{"formula": "KSbS2", "sg": "R-3m", "xc": "DFT (PBE)", "volume per atom [Å³/atom]": 26.6}
{"formula": "ordered Sn0.25Ge0.75", "sg": "R3m", "xc": "GFN1-xTB (tight binding)", "volume per atom [Å³/atom]": 26.2}
{"formula": "Ti3GeO8", "sg": "Cmmm", "case": "-2.4% biaxial strain in the (010) plane", "xc": "DFT (PBE)", "volume per atom [Å³/atom]": 10.0}
{"formula": "In2PAs", "sg": "P-4m2", "case": "+0.8% biaxial strain in the (110) plane", "xc": "PET-MAD-S 1.6+D3(BJ) (machine-learned potential)", "volume per atom [Å³/atom]": 26.8}